Simulation summary

the reaction CH2CNCH2* → CH2NC* + CH2* on Si-terminated CoSi2(111); harmonic transition-state theory on rev-vdW-DF2 (remark: this method missed its lab check on barriers); log10 of the forward rate constant in s⁻¹ at 200 °C 6.5; log10 of the forward rate constant in s⁻¹ at 300 °C 7.7; log10 of the forward rate constant in s⁻¹ at 400 °C 8.5; log₁₀(k_−1/s⁻¹), reverse step, per site with θ = 1 for each reacting adsorbate, T = 300 °C 8.0
NH<sub>3</sub>* → NH<sub>2</sub>* + H* on Rh(111) already carrying 4.0 × 10¹⁴ Cl adatoms/cm², 1.01 nm² surface supercell; harmonic transition-state theory on r²SCAN+rVV10//rev-vdW-DF2 (remark: the same calculation in rev-vdW-DF2 missed its lab check on clean surfaces' barriers; the slab's lower magnetic state isn't used); log10 of the forward rate constant in s⁻¹ at 200 °C -2.2; log10 of the forward rate constant in s⁻¹ at 300 °C 0.4; log10 of the forward rate constant in s⁻¹ at 400 °C 2.2; log₁₀(k_−1/s⁻¹), reverse step, per site with θ = 1 for each reacting adsorbate, T = 300 °C 3.7; log10 of the reactive sticking coefficient at 300 °C, neglecting site blocking by the layer -4.6
reaction Ru(C2H5)Cp(CO)2* → Ru(C2H4)Cp(CO)2* + H* on Ru(0001) precovered with 3.8 NH per nm², 1.59 nm² surface supercell; harmonic transition-state theory on r²SCAN+rVV10//rev-vdW-DF2 (remark: the same calculation in rev-vdW-DF2 missed its lab check on clean surfaces' barriers; may be too fast, as any rise to the separated fragments isn't counted); log10 of the forward rate constant in s⁻¹ at 200 °C 4.8; log10 of the forward rate constant in s⁻¹ at 300 °C 6.2; log10 of the forward rate constant in s⁻¹ at 400 °C 7.3; log10 of the reactive sticking coefficient at 300 °C, neglecting site blocking by the layer 0.0
Ti(NH<sub>2</sub>)F<sub>4</sub>(a) → Ti(NH<sub>2</sub>)F<sub>3</sub>(a) + F(a) on TiN(100)-N/Ti; harmonic transition-state theory on RPBE//rev-vdW-DF2; log10 of the forward rate constant in s⁻¹ at 200 °C -1.2; log10 of the forward rate constant in s⁻¹ at 300 °C 1.3; log10 of the forward rate constant in s⁻¹ at 400 °C 3.0; log₁₀(k_−1/s⁻¹), reverse step, per site with θ = 1 for each reacting adsorbate, T = 300 °C 0.8
reaction SiF* → F* + Si* on Mo/Si-terminated tetragonal MoSi2(110); harmonic transition-state theory on r²SCAN+rVV10//rev-vdW-DF2 (remark: the same calculation in rev-vdW-DF2 missed its lab check on barriers); log10 of the forward rate constant in s⁻¹ at 200 °C 3.2; log10 of the forward rate constant in s⁻¹ at 300 °C 4.9; log10 of the forward rate constant in s⁻¹ at 400 °C 6.0; log₁₀(k_−1/s⁻¹), reverse step, per site with θ = 1 for each reacting adsorbate, T = 300 °C 6.6
the reaction Ta(NH2)Cl5* + H* → Ta(NH2)Cl4* + HCl* on N-terminated ε-TaN(10-11); harmonic transition-state theory on RPBE//rev-vdW-DF2 (remark: only an estimate, as no saddle converged; a reactant or product has no intact minimum); log10(k<sub>f</sub>/s⁻¹) at 200 °C, per site at unit coverages -23.7; log10(k<sub>f</sub>/s⁻¹) at 300 °C, per site at unit coverages -17.2; log10(k<sub>f</sub>/s⁻¹) at 400 °C, per site at unit coverages -12.6
reaction iPr-amd* → CH3CH(CH3)NC(CH3)NC(CH3)CH3* + H* on Co/Si-terminated CoSi(100), iPr-amd: N,N'-diisopropylacetamidinate; harmonic transition-state theory on r²SCAN+rVV10//rev-vdW-DF2 (remark: the same calculation in rev-vdW-DF2 missed its lab check on barriers; the slab's lower magnetic state isn't used); log10 of the forward rate constant in s⁻¹ at 200 °C 4.3; log10 of the forward rate constant in s⁻¹ at 300 °C 5.7; log10 of the forward rate constant in s⁻¹ at 400 °C 6.7; log₁₀(k_−1/s⁻¹), reverse step, per site with θ = 1 for each reacting adsorbate, T = 300 °C 7.5
dissociation step *CH<sub>3</sub>N(C)CH<sub>3</sub> → *N(CH<sub>3</sub>)<sub>2</sub> + *C on the (110) facet of NiAl terminated by both Al and Ni; harmonic transition-state theory on RPBE//rev-vdW-DF2; log10 of the forward rate constant in s⁻¹ at 200 °C 0.7; log10 of the forward rate constant in s⁻¹ at 300 °C 2.6; log10 of the forward rate constant in s⁻¹ at 400 °C 4.0; log₁₀(k_−1/s⁻¹), reverse step, per site with θ = 1 for each reacting adsorbate, T = 300 °C 8.4